Computed values

VWGe4 (C2/m, #12) (biaxially strained by -0.8% in the (100) plane) was studied in PET-MAD-S 1.6 (machine-learned potential), where its E_strained − E_unstrained equals 2.028 meV atom⁻¹ and its direction-averaged in-plane stress σ_ip (positive for tension) equals -2.773 GPa.

Ge9Si2C (P3m1) was studied in PBEsol+SOC (remark: doubtful: it includes the strain energy of another functional's geometry), where its formation energy per atom equals 0.26 eV per atom.

Sc2SnN3 (P-3m1) was studied in r²SCAN, where its formation energy per atom equals -1.22 eV per atom.

Within rVV10, C30H20 (P-1, #2) (at a pressure of 1 GPa) is found to have an atomic volume of 9.0 A^3/atom.

Within GGA-PBEsol, LaCrC2 (Amm2) (spins parallel) is found to have a largest single-site spin moment (m_max) of 1.375 μ_B, a density of states N(E) averaged over approximately E_F ± 0.4 eV of 0.481 states/eV per atom and a spin polarization near E_F of 4.04 %.

Na2TlNbO4 (I-42m) (-1% biaxial strain in the (110) plane) was studied in GGA-PBEsol, where its atomic volume equals 16.1 A^3/atom.

Sr4Mg4SnSb3 (Pm, #6) was studied in HLE17, where its density of states N(E) averaged over approximately E_F ± 0.4 eV equals 0.449 states/eV per atom.

Within GGA-PBEsol, Sc4CSeS2 (Cmmm, #65) is found to have an atomic volume of 16.5 A^3/atom.

Within vdW-DF3-opt2, GaAlSTeSe (P1, #1) (biaxially strained by -1.5% in the (100) plane) is found to have a hole effective mass (harmonic mean over directions) of 0.516 m0.

Within SOGGA, C8H10N2O6 (P1, #1) (uniaxial strain ε = -2.4% along [100]) is found to have a computed E_gap of 2.62 eV.

Within GGA-PBEsol, Bi2TeO6 (Cmce, #64) (uniaxial strain ε = +2% along [010]) is found to have an atomic volume of 13.6 A^3/atom.

Within BLYP, Os2PO5 (I41/amd) (-3% uniaxial strain along [001], other dimensions held) is found to have a density of states N(E) averaged over approximately E_F ± 0.4 eV of 0.125 states/eV per atom.

Within optPBE-vdW, Ta3Ru (P4/mmm, #123) (biaxially strained by +0.75% in the (001) plane) is found to have a density of states N(E) averaged over approximately E_F ± 0.2 eV of 0.465 states/eV per atom, a Fermi-surface average of v_F of 5.259 10⁵ m/s, an E_strained − E_unstrained of 2.246 meV atom⁻¹ and a direction-averaged in-plane stress σ_ip (positive for tension) of 2.691 GPa.

Nb7Mo (I4/mmm, #139) was studied in PET-OMat-S (machine-learned potential) (remark: without LO-TO splitting), where its maximum zone-center phonon frequency (no LO-TO splitting) equals 229 cm-1.

Within MACE-MPA-0 (machine-learned potential), InCoS2 (R-3m) is found to have a formation energy per atom of -0.29 eV per atom.

Within SCAN+rVV10, UNi2Ge2 (I4/mmm) (+3% biaxial strain in the (100) plane, other dimensions held) is found to have a total magnetic moment per atom of 0.00 μ_B/atom.

Sr2TeBr2 (R-3m) was studied in rev-vdW-DF2, where its computed direct gap E_g,dir equals 3.003 eV.

Within optB88-vdW, KF5 (I4_1/amd, #141) is found to have a formation energy per atom of -1.24 eV per atom.

NbCrMo4 (Cmmm, #65) was studied in r²SCAN, where its bulk elastic modulus equals 250 GPa.

A sheet of Bi2O2ClBr (+2% biaxial strain in its plane) was studied in SevenNet-l3i5+D3(BJ) (machine-learned potential), where its E_strained − E_unstrained equals 7.349 meV atom⁻¹ and its mean in-plane 2D stress (positive = tensile) equals 2.232 N/m.

Within GGA-PBEsol, LiNbRuSi (F-43m) is found to have a formation energy per atom of -0.55 eV per atom.

SrGeCl6 (Fm-3m) was studied in GGA-PBEsol (remark: doubtful), where its hole effective mass (harmonic mean over directions) equals 2.120 m0.

ZnO2 (Pa-3, #205) (under uniaxial strain of +3% in the [110] direction, other dimensions fixed) was studied in r²SCAN, where its average nearest-neighbor distance equals 1.700 angstrom, its min. Zn–1NN distance equals 2.099 angstrom and its distance from zinc to the furthest atom in its first coordination sphere equals 2.140 angstrom.

MgYNi4 (F-43m) was studied in HSEsol, where its computed E_gap equals 0.00 eV.